First-principles data

Compound, Case, Theory, Remark, "ΔE_removal at the most favorable site found, with any ligands drawn from the surface [eV]"
"diamond(111), with one H on each top C atom, after adsorbing 4.6 H per nm²", "removal of one surface atom as CH4(g), 0.88 nm² surface cell", rev-vdW-DF2//r2SCAN+rVV10, "not checked against measurements; a rebuilt layer, which a real surface needn't reach; an upper bound", 2.50
"Br-covered InP(110) at a coverage of 12.2 Br atoms/nm², starting from the clean surface", "removal of one surface atom as InBr3(g), 1.47 nm² surface cell", HSE06//r2SCAN+rVV10, "not checked against measurements; a rebuilt layer, which a real surface needn't reach; an upper bound", 0.83
initially unpassivated niobium (110) surface with oxygen adsorbed to an areal density of 19.6 atoms/nm², "removal of one surface atom as NbO2(g), 0.92 nm² surface cell", RPBE//r2SCAN+rVV10, "not checked against measurements; a rebuilt layer, which a real surface needn't reach; an upper bound", 7.58
"initially bare NbN(100), after replacing 2.6 N per nm² by O", "removal of one surface atom as NbO(g), 0.78 nm² cell", rev-vdW-DF2//r2SCAN+rVV10, "not checked against measurements; a rebuilt layer, which a real surface needn't reach; an upper bound", 7.00
"amorphous SiO₂ with OH (rearranged, 4.1 HF adsorbed per nm²)", "removal of one surface atom as H2O(g), 1.45 nm² surface cell", rev-vdW-DF2//r2SCAN+rVV10, "not checked against measurements; a rebuilt layer, which a real surface needn't reach; an upper bound; one patch of a glass that a learned potential made", 0.80
clean (110) surface of rutile-phase SnO₂ following HF adsorption to a coverage of 3.1 molecules/nm², "removal of one surface atom as H2O(g), 1.29 nm² surface cell", HSE06//r2SCAN+rVV10, not checked against measurements; an upper bound; sensitive to the slab's thickness, 3.37
initially clean SrO-terminated tetragonal SrTiO₃(001) slab with 9.9 HCl per square nanometre adsorbed, "removal of one surface atom as SrCl2(g), 1.21 nm² surface cell", r2SCAN+rVV10, "not checked against measurements; a rebuilt layer, which a real surface needn't reach; an upper bound", 3.43
initially unpassivated rhodium (111) surface with nitrogen adsorbed to an areal density of 16.1 atoms/nm², "removal of one surface atom as Rh(g), 0.75 nm² surface cell", RPBE//r2SCAN+rVV10, "not checked against measurements; a rebuilt layer, which a real surface needn't reach; an upper bound; r2SCAN+rVV10's magnetism here may be an artefact", 5.33
"I/CoSi₂(111) (Si-Co-Si trilayer termination) at 8.2 I nm⁻², from the clean surface", "removal of one surface atom as CoI3(g), 1.10 nm² surface cell", RPBE//r2SCAN+rVV10, not checked against measurements; an upper bound, 1.63
initially bare (101̄0)-oriented GaN after a surface uptake of 6.1 × 10¹⁴ HBr/cm², "removal of one surface atom as GaBr3(g), 0.99 nm² surface cell", r2SCAN+rVV10, not checked against measurements; an upper bound, 4.96
initially unpassivated tungsten (110) surface with bromine adsorbed to an areal density of 14.2 atoms/nm², "removal of one surface atom as WBr5(g), 0.85 nm² surface cell", RPBE//r2SCAN+rVV10, "not checked against measurements; a rebuilt layer, which a real surface needn't reach; an upper bound", -2.21
"HF-adsorbed β-Si₃N₄(0001) (rearranged, initially clean, 4.7 molecules/nm²)", "removal of one surface atom as NH3(g), 1.50 nm² surface cell", RPBE//r2SCAN+rVV10, "not checked against measurements; a rebuilt layer, which a real surface needn't reach; an upper bound", 4.63
"O-covered GaAs(110) at a coverage of 0.7 O atoms/nm², starting from the clean surface", "removal of one surface atom as AsO(g), 1.35 nm² surface cell", rev-vdW-DF2//r2SCAN+rVV10, "not checked against measurements; a rebuilt layer, which a real surface needn't reach; an upper bound", 4.27
initially unpassivated tantalum (110) surface with chlorine adsorbed to an areal density of 9.8 atoms/nm², "removal of one surface atom as TaCl3(g), 0.92 nm² surface cell", r2SCAN+rVV10, not checked against measurements; an upper bound, 7.38
"4H polytype SiC(112̄0), adsorbed H coverage 3.7 nm⁻² on the initially clean surface", "removal of one surface atom as SiH(g), 1.07 nm² surface cell", r2SCAN+rVV10, not checked against measurements; an upper bound, 9.60
"initially bare Si(100), with buckled dimers (p(2×2)), after adsorbing 5.1 HCl per nm²", "removal of one surface atom as SiCl3(g), 1.18 nm² cell", r2SCAN+rVV10, "not checked against measurements; a rebuilt layer, which a real surface needn't reach; an upper bound", 3.16
restructured form of adsorbate-free C54-TiSi₂(001) after adsorbing 7.7 N per nm², "removal of one surface atom as Ti(g), 1.57 nm² surface cell", RPBE//r2SCAN+rVV10, "not checked against measurements; a rebuilt layer, which a real surface needn't reach; an upper bound", 6.25
"hydroxylated α-Al2O3(1-102), with 4.1 terminal OH and 4.1 bridging OH per nm², after adsorbing 6.6 HF per nm²", "removal of one surface atom as H2O(g), 1.22 nm² cell", HSE06//r2SCAN+rVV10, "not checked against measurements; a rebuilt layer, which a real surface needn't reach; an upper bound; the starting surface has a lower form", 0.56
"hydroxyl-covered MgO(111) with a starting bridging OH coverage of 13.1 nm⁻², after HCl adsorption to 4.4 nm⁻²", "removal of one surface atom as MgCl2(g), 0.92 nm² surface cell", HSE06//r2SCAN+rVV10, "not checked against measurements; a rebuilt layer, which a real surface needn't reach; an upper bound", 3.19
"initially bare HfN(100), after adsorbing 7.4 F per nm²", "removal of one surface atom as NF3(g), 0.81 nm² cell", RPBE//r2SCAN+rVV10, not checked against measurements; an upper bound; r2SCAN+rVV10's magnetism here may be an artefact, 15.35
initially unpassivated ruthenium (101̄0) surface with hydrogen adsorbed to an areal density of 8.7 atoms/nm², "removal of one surface atom as Ru(g), 0.92 nm² surface cell", r2SCAN+rVV10, not checked against measurements; an upper bound; its electronic state is in doubt; r2SCAN+rVV10's magnetism here may be an artefact, 8.06
"H-terminated Ge(100)-(2×1), one H per dimer atom, after substituting F for 3.1 H per nm²", "removal of one surface atom as GeF(g), 1.28 nm² surface cell", r2SCAN+rVV10, not checked against measurements; an upper bound, 4.97
initially unpassivated gold (111) surface with oxygen adsorbed to an areal density of 3.4 atoms/nm², "removal of one surface atom as AuO(g), 0.87 nm² surface cell", RPBE//r2SCAN+rVV10, "not checked against measurements; a rebuilt layer, which a real surface needn't reach; an upper bound", 3.16
initially unpassivated palladium (111) surface with oxygen adsorbed to an areal density of 15.3 atoms/nm², "removal of one surface atom as Pd(g), 0.79 nm² surface cell", r2SCAN+rVV10, "not checked against measurements; a rebuilt layer, which a real surface needn't reach; an upper bound; its electronic state is in doubt; r2SCAN+rVV10's magnetism here may be an artefact", 5.21